DFT results

formula & functional & remark & calculated insulator bandgap E_g [eV] \\
\hline
GaN with an a-Ti0.7Nb0.3O2.15 overlayer & dielectric-dependent PBE0 & a learned potential made the glass & 5.05 \\
4H-SiC with an a-La0.6Sc0.4O1.5 overlayer & dielectric-dependent PBE0 & a learned potential made the glass & 5.38 \\
GaN with an a-Si0.6Al0.4O1.8 overlayer & dielectric-dependent PBE0 & a learned potential made the glass & 8.71 \\
4H-SiC with an a-Ga2O3 overlayer & dielectric-dependent PBE0 & a learned potential made the glass & 4.69 \\
4H-SiC with an a-La0.7Ta0.3O1.8 overlayer & dielectric-dependent PBE0 & a learned potential made the glass & 5.67 \\
4H-SiC with an a-Ta0.8Zr0.2O2.4 overlayer & dielectric-dependent PBE0 & a learned potential made the glass & 5.56 \\
GaN with an a-Al0.9B0.1O1.5 overlayer & dielectric-dependent PBE0 & a learned potential made the glass & 7.37 \\
GaN with an a-AlBN2 overlayer & dielectric-dependent PBE0 & a learned potential made the glass & 4.65 \\